Calculated properties

formula & space group & case & method & ¹³C hyperfine A-tensor eigenvalue closest to zero [MHz] & ¹³C hyperfine tensor eigenvalue with the second-largest absolute value [MHz] & principal ¹³C hyperfine coupling constant of largest magnitude [MHz] & core-polarization correction to the ¹³C Fermi-contact hyperfine coupling [MHz] \\
\hline
4H-silicon carbide & P6$_3$mc, hexagonal & Be$_{\mathrm{C}}$ center, 4H polytype, charge +3, spin 1/2, on the quasi-cubic site of C, about C1 symmetry, nucleus: C with 1 Be at 1.83 Å and 4 Si at 1.89 to 1.95 Å, 4.94 Å from the atom with the most spin & HSE06 hybrid DFT & 28.9 & 29.2 & 48.9 & -6.34 \\